Crystal, Symmetry, Case, Functional, Remark, Result
MoPt2Cu, "P4/mmm, tetragonal", "(110) slab, t_film = 7.8 Å", SOGGA, -, E_vac − E_F 4.95 eV
Ti2NbIn, P4/mmm, "(110) surface, 9.4 Å film", MS1, -, E_vac − E_F 4.38 eV
Fe3Co3Ni, I4mm, "(110) surface, 6.9 Å film", r2SCAN meta-GGA, -, mean nearest-neighbor separation 2.459 angstrom; film thickness t from the outermost nuclear positions 5.325 angstrom; shortest interatomic distance 2.435 angstrom
Zr6PtPd, "Pm-3, cubic", "Pd_Zr (q = 0), 32-atom supercell", r2SCAN meta-GGA, -, D(E) averaged from about 0.4 eV below to about 0.4 eV above E_F 0.982 states/eV per atom
Y3GeTe2, "C2/m, monoclinic", "(010) slab, t_film = 6.3 Å", DFT (PBEsol), -, E_vac − E_F 3.47 eV
FeCo4Al5, P4/mmm, -, DFT (PBEsol), without LO-TO splitting, highest optical phonon frequency at Γ 421 cm⁻¹
MgGa2O4 (magnesium gallate), "R3m, rhombohedral", -, DFT (PBEsol), -, largest normal-mode wavenumber at the simulation cell's Brillouin-zone center 697.4 cm⁻¹
Fe6Co, "R-3, rhombohedral", "(11-20) slab, t_film = 10.5 Å", DFT-LDA, doubtful: it includes the strain energy of another functional's geometry, surface energy σ 3.69 J/m²